Simulation summary

We ran HSE06-D3(BJ)//r2SCAN+rVV10 with a CCSD(T) cluster correction on the etch step (*O)SiF3 + CHF3(g) → *OCHF2 + SiF4(g) (CHF3 breaking the last Si-O back bond; once the site has reacted with 1 HF) on amorphous SiO2 with 4.1 F per nm² (at the Si that starts bonded to F at 1.56, F at 1.57, F at 1.57 and O at 1.61 Å, whose 1.61 Å bond breaks, 1.45 nm² cell) (remark: not checked against measurements; one patch of a glass that a learned potential made; one site of one small amorphous model; the surface is metastable, as it has a lower form) and found that its adsorption energy before reaction (negative if bound) is -0.17 eV, its reaction energy (from the separated reactants to the separated products) is -0.03 eV, its reaction energy (from the separated reactants to the adsorbed products, before desorption) is -0.24 eV and its desorption energy of the gaseous product is 0.21 eV.